First-principles data

compound  space group  method  remark  result
C9H7BrCuN3O2  P-1, triclinic  r²SCAN+rVV10  -  elastic constant C45 -17.6 GPa; elastic constant C46 -10.8 GPa; elastic constant C56 12.1 GPa
aluminum monosulfide  R-3m, rhombohedral  r²SCAN+rVV10  -  elastic constant C11 114 GPa; elastic constant C12 34.1 GPa; elastic constant C13 10.4 GPa; elastic constant C33 35.9 GPa; elastic constant C44 9.5 GPa; elastic constant C14 0.9 GPa
Mg12RhZn6  R-3  r2SCAN  -  elastic constant C15 11.4 GPa
cobalt digermanide  I4/mcm, tetragonal  r2SCAN  -  elastic constant C11 304 GPa; elastic constant C12 65.5 GPa; elastic constant C13 73.3 GPa; elastic constant C33 261 GPa; elastic constant C44 54.9 GPa; elastic constant C66 91.2 GPa
Tl3Nd  Pm-3m, cubic  r2SCAN  -  elastic constant C11 76.1 GPa; elastic constant C12 41.8 GPa; elastic constant C44 23.2 GPa
KTiCl3  P1  r²SCAN+U+rVV10  -  elastic constant C24 0.6 GPa; elastic constant C25 -0.2 GPa; elastic constant C26 0.0 GPa; elastic constant C34 -1.0 GPa; elastic constant C35 0.1 GPa; elastic constant C36 0.0 GPa
Nb3V3Ir2  R32  r2SCAN  -  elastic constant C11 388 GPa; elastic constant C12 159 GPa; elastic constant C13 177 GPa; elastic constant C33 364 GPa; elastic constant C44 136 GPa; elastic constant C14 29.9 GPa
Mg14CuCaO16  Pmmm, orthorhombic  r2SCAN  -  elastic constant C44 139 GPa; elastic constant C55 131 GPa; elastic constant C66 142 GPa
Ga2Te2S  Imm2, orthorhombic  r²SCAN+rVV10  -  elastic constant C44 21.8 GPa; elastic constant C55 23.1 GPa; elastic constant C66 10.8 GPa
Bi2La6ON  Fm-3m, cubic  r²SCAN+rVV10  -  elastic constant C11 139 GPa; elastic constant C12 46.3 GPa; elastic constant C44 33.8 GPa
IrYSi  Pnma, orthorhombic  r2SCAN  -  elastic constant C11 262 GPa; elastic constant C12 78.6 GPa; elastic constant C13 118 GPa; elastic constant C22 267 GPa; elastic constant C23 127 GPa; elastic constant C33 193 GPa
SnBi2S4  C2/m, monoclinic  r²SCAN+rVV10  elastically unstable  elastic constant C44 1.2 GPa; elastic constant C55 22.4 GPa; elastic constant C66 32.2 GPa; elastic constant C15 -2.8 GPa; elastic constant C25 2.1 GPa; elastic constant C35 -0.6 GPa
CoNa5H8  Cmmm, orthorhombic  r2SCAN  -  elastic constant C44 19.1 GPa; elastic constant C55 15.8 GPa; elastic constant C66 16.8 GPa
Pb4Os6O19  I23  r2SCAN  -  elastic constant C11 251 GPa; elastic constant C12 74.9 GPa; elastic constant C44 34.8 GPa
ZrMg2S4  P4122, tetragonal  r2SCAN  -  elastic constant C11 114 GPa; elastic constant C12 39.3 GPa; elastic constant C13 60.4 GPa; elastic constant C33 90.8 GPa; elastic constant C44 38.0 GPa; elastic constant C66 16.5 GPa
GaMg3N  Pm-3m, cubic  r2SCAN  -  elastic constant C11 142 GPa; elastic constant C12 50.7 GPa; elastic constant C44 70.9 GPa
Zn5AuY6  Cmmm, orthorhombic  r2SCAN  -  elastic constant C44 44.5 GPa; elastic constant C55 47.3 GPa; elastic constant C66 25.3 GPa
Sm4Na5Si4O16F  I-4, tetragonal  r2SCAN  -  elastic constant C11 164 GPa; elastic constant C12 84.0 GPa; elastic constant C13 74.3 GPa; elastic constant C33 190 GPa; elastic constant C44 52.7 GPa; elastic constant C66 42.3 GPa
Ni5SrAs3  Cmcm, orthorhombic  r2SCAN  -  elastic constant C11 212 GPa; elastic constant C12 67.2 GPa; elastic constant C13 102 GPa; elastic constant C22 249 GPa; elastic constant C23 95.9 GPa; elastic constant C33 203 GPa
PdAgO2  P2/m, monoclinic  r2SCAN  -  elastic constant C11 177 GPa; elastic constant C12 79.2 GPa; elastic constant C13 111 GPa; elastic constant C22 232 GPa; elastic constant C23 104 GPa; elastic constant C33 246 GPa
Y2CO  C2/c, monoclinic  r2SCAN  -  elastic constant C11 283 GPa; elastic constant C12 69.6 GPa; elastic constant C13 70.5 GPa; elastic constant C22 288 GPa; elastic constant C23 72.5 GPa; elastic constant C33 257 GPa
AlCo2Ge  Fm-3m, cubic  r2SCAN  -  elastic constant C11 294 GPa; elastic constant C12 148 GPa; elastic constant C44 115 GPa
Zr4Pd2In5  P2/m  r2SCAN  -  elastic constant C44 54.9 GPa; elastic constant C55 49.9 GPa; elastic constant C66 62.3 GPa; elastic constant C15 -5.4 GPa; elastic constant C25 4.2 GPa; elastic constant C35 0.8 GPa
Nb8Co  I4/mmm  r2SCAN  -  elastic constant C11 259 GPa; elastic constant C12 147 GPa; elastic constant C13 130 GPa; elastic constant C33 261 GPa; elastic constant C44 38.8 GPa; elastic constant C66 42.2 GPa